Simulation summary

formula; symmetry; functional; result
Ge₂SiAs₃; #12; r2SCAN+rVV10; "field gradient Vzz (Si) -0.82 ×10²¹ V/m²; field gradient's asymmetry (Si) 0.52"
C₁₂H₈Hg₂I₄N₆; #2; r2SCAN+rVV10; "shear modulus 5.7 GPa; Young's modulus 14.6 GPa; Poisson ratio 0.29; density 3.88 g/cm³; hydrostatic bulk modulus 11.3 GPa; universal anisotropy index 1.8"
HfZr2TaN; P4/mmm; r²SCAN; resistivity times mean free path along worst axis 12.1 ×10⁻¹⁶ Ω m²
DyOF; R-3m; r²SCAN; "nearest neighbours (Dy–O) 2.26 Å; nearest neighbours (Dy–F) 2.41 Å"